First-principles data

1. freestanding (010)-oriented monoclinic ZrO<sub>2</sub> (P21/c) thin film with a thickness of 6 cation layers, biaxially strained by -3%, no adsorbates: r2SCAN+rVV10 (remark: not checked against measurements) effective coordination number (ECoN) of cation layer 1, counted from the surface (average of the two surfaces) 5.2, effective coordination number (ECoN) of cation layer 2, counted from the surface (average of the two surfaces) 6.4, effective coordination number (ECoN) of cation layer 3, counted from the surface (average of the two surfaces) 6.6
2. freestanding (010)-oriented HfO<sub>2</sub> thin film 6 cation layers thick, cut from the ferroelectric orthorhombic Pca2_1 phase, polar c axis, 1 × (3 O → 2 N) per 26 Å² cell on each surface: r2SCAN+rVV10 (remark: not checked against measurements) effective coordination number (ECoN) of cation layer 1, counted from the surface (average of the two surfaces) 4.8, effective coordination number (ECoN) of cation layer 2, counted from the surface (average of the two surfaces) 5.8, effective coordination number (ECoN) of cation layer 3, counted from the surface (average of the two surfaces) 6.8
3. a free-standing (110) film of 8 cation layers cut from monoclinic (P21/c) Hf0.5Zr0.5O2, Hf and Zr in alternate planes, in-plane lattice relaxed, with areas as cut, bare: r2SCAN+rVV10 (remark: not checked against measurements) effective coordination number (ECoN) of cation layer 1, counted from the surface (average of the two surfaces) 5.35, effective coordination number (ECoN) of cation layer 2, counted from the surface (average of the two surfaces) 6.4, effective coordination number (ECoN) of cation layer 3, counted from the surface (average of the two surfaces) 6.6, effective coordination number (ECoN) of cation layer 4, counted from the surface (average of the two surfaces) 6.7
4. free-standing (001)-oriented anatase TiO<sub>2</sub> film (I41/amd, 6 cation layers thick), lattice relaxed parallel to the surface, original as-cut areas, both faces bare: r2SCAN+rVV10 (remark: not checked against measurements) effective coordination number (ECoN) of cation layer 1, counted from the surface (average of the two surfaces) 4.9, effective coordination number (ECoN) of cation layer 2, counted from the surface (average of the two surfaces) 5.5, effective coordination number (ECoN) of cation layer 3, counted from the surface (average of the two surfaces) 5.5